1. (OH + H)/Si(100)-(2×1) at one pair per dimer with all OH along the same edge of the row, reaction O-H* + SiH2Cl2 → O-SiH2Cl* + HCl (first ligand exchange), calculated in a cell of 1.18 square nanometers: r2SCAN+rVV10 equilibrium length of the product's newly created Si-O bond 1.61 angstrom
2. gas-phase reaction HfCl4 + Si(OCH3)(OSiH3)3 → Hf(CH3O)Cl3 + SiCl(OSiH3)3, second reactant: a molecular model of a methoxy group; surface modeled: silica: transition-state theory with Eckart tunneling on PW6B95-D3(BJ)//ωB97X-D3(BJ) (remark: not checked against measurements; another of the model's groups binds in the highest saddle, which may lie too low; overstated, as the saddle lies below the reactants) common logarithm of the high-pressure limiting rate coefficient in cm³ molecule⁻¹ s⁻¹ at 100 °C -17.3, common logarithm of the high-pressure limiting rate coefficient in cm³ molecule⁻¹ s⁻¹ at 200 °C -17.3, common logarithm of the high-pressure limiting rate coefficient in cm³ molecule⁻¹ s⁻¹ at 300 °C -17.2, common logarithm of the high-pressure limiting rate coefficient in cm³ molecule⁻¹ s⁻¹ at 400 °C -17.1